r2SCAN gives InPt$_{6}$Mn [Fm$\bar{3}$m] a V$_{zz}$(Mn) of -0.30 ×10²¹ V/m², an EFG asymmetry parameter η at the Mn site of 0.00, an abs(C$_{Q}$) for Mn of 2.36 MHz, a highest-frequency Mn NQR line of 0.708 MHz and a V$_{zz}$(In) of 0.00 ×10²¹ V/m². r2SCAN+rVV10 gives monoclinic AuV₂Te₆ [No. 12] (remark: metallic, and in good metals electrons carry most of the heat) a ratio of bulk to shear moduli (K/G) of 1.78, a longitudinal sound velocity of 3.08 km s⁻¹, a shear wave velocity of 1.75 km s⁻¹, an average acoustic velocity of 1.94 km s⁻¹, a Θ$_{D}$ of 194 K and a κ$_{ph}$,min of 0.41 W/mK. r2SCAN predicts that Al$_{5}$Si [Cmmm] has a shear elastic modulus of 31.5 GPa, an elastic modulus of 84.9 GPa, a Poisson's ratio of 0.35, a density ρ of 2.91 g cm⁻³, a modulus of hydrostatic compression of 91.6 GPa and an A$_{U}$ of 0.23. HSE06 predicts that InTl$_{3}$S$_{2}$ [C2/m] has a calculated band gap with SOC of 0.00 eV. r2SCAN predicts that Al$_{5}$CuPdSr [Imm2] has a bulk modulus B$_{0}$ of 84 GPa. HSE06 gives Rb3U2NpS6 [C2/m] a calculated smallest direct gap of 0.60 eV. r2SCAN predicts that Mo$_{2}$W [Fmmm] has a calculated band gap with SOC of 0.00 eV. r2SCAN gives InAu$_{6}$Sc$_{2}$ [C2/m] a V/N of 19 Å^3/atom. r2SCAN+rVV10 predicts that InTaSe4 [C2/m] has a small-sphere absorption in water over the 400–700 nm range of 18 μm²/μm³ and a small-sphere absorption in water over the 700–1350 nm range of 3.0 μm²/μm³. r2SCAN gives In$_{4}$RhSc$_{5}$ [P4/mmm] a small-sphere absorption in water over the 400–700 nm range of 15 μm²/μm³ and a small-sphere absorption in water over the 700–1350 nm range of 6.9 μm²/μm³. r2SCAN gives AmLiCsO$_{3}$ [Cmcm] a N(E$_{F}$) of 0.30 per eV per atom. r2SCAN gives ZnLaCaSi$_{3}$ [Fmmm] a V$_{zz}$(Ca) of 0.77 ×10²¹ V/m², an EFG asymmetry parameter η at the Ca site of 0.14, an abs(C$_{Q}$) for Ca of 0.758 MHz, a highest-frequency Ca NQR line of 0.162 MHz, a V$_{zz}$(La) of 1.77 ×10²¹ V/m² and an EFG asymmetry parameter η at the La site of 0.50.